compound & space group & system & functional & remark & result \\
\hline
supported Ni_5 cluster on a graphene sheet & - & adsorbed without reacting with the surface & r2SCAN+rVV10 & this method missed its lab check & energy of the heaped or upright form less the flat-lying form -0.95 eV \\
LuAg4 & I4/m & r2SCAN structure & r2SCAN + spin-orbit coupling + Boltzmann transport with a constant relaxation time & the same calculation in r2SCAN missed its lab check on Hall coefficients for a constant mean free path; a component's sign depends on the scattering that is assumed & normal Hall coefficient at 295 K (low field along a, negative for n-type conduction) 1.04 ×10⁻¹⁰ m³/C; low-field ordinary Hall coefficient R$_{H}$ at 295 K for B ∥ c -1.13 ×10⁻¹⁰ m³/C; orientationally averaged weak-field ordinary Hall coefficient at 295 K 0.320 ×10⁻¹⁰ m³/C \\
aqueous cleavage of the Si-O bond of Si(CH2SiH3)(OH)2-OSiH3 (a cluster model of a low-k film or a silane's monolayer) by OH⁻ & - & with 3 extra explicit water molecules and 1 M etchant, via an associative route & LC-ωPBE-D3(BJ)/SMD//B3LYP-D4 & this method missed its lab check & Gibbs energy of activation at 25 °C taken as the largest increase from the reactants or any preceding minimum 69.5 kJ/mol; lg(k/s⁻¹) per bond from Eyring theory at 25 °C and c(etchant) = 1 mol/L 0.6 \\
tetragonal tantalum monoarsenide & I4$_{1}$md & freestanding 1.8 nm (112) film, 16 atomic layers thick, inequivalent surfaces, Ta termination on top & PBEsol on rescaled r2SCAN geometries & functionals differ widely on its moments & largest local magnetic moment on any atom 0.00 Bohr magnetons \\
pristine Ru(0001) & - & tricarbonyl(1,3-cyclohexadiene)ruthenium adsorbed on a full inhibitor layer of butylphosphonic acid (bound by BuPO3H2 → PC4H10O3* + ½ H2; 5.7 per nm²), lateral cell area 1.57 nm², under 10 Pa of gas & transition-state theory on rev-vdW-DF2//r2SCAN+rVV10 & not checked against measurements; the reference layer relaxed to a lower form; with estimated vibrations & log10 of the equilibrium fractional coverage by the intact molecule at 250 °C, ignoring reactions -10.0 \\
the reaction CCHCC* → CHC* + C2* on Co(0001) & - & - & rev-vdW-DF2 & not checked against measurements & reaction energy with each species adsorbed separately 0.23 eV \\
cubic elemental silicon & Fd$\bar{3}$m & stretched along [210], otherwise unconstrained & RPBE & the same calculation in r2SCAN missed its lab check & ideal tensile strength σ$_{ideal}$ at the first Cauchy stress maximum 19.1 GPa \\
hydroxylated α-Al2O3(0001), with 15.3 bridging OH per nm² & - & surface O atom (bonded to 2 Al, and to Al of the adsorbate; accepting an H bond from O; level with the adsorbate-free surface's top heavy atom) beside reacted AlMe (turned into CH4Al (with H from the slab, on O)), coverage 0.73 per nm² & HSE06 ΔSCF on r2SCAN+rVV10 geometries & its lab check passed, but had no case like this; other products may be lower & O 1s BE (vs. E$_{vac}$ of the adsorbate-free surface, one-point calibration to experiment) 534.06 eV; oxygen 1s core-electron binding energy shift (ΔCEBE) from the same level in the substrate -0.10 eV \\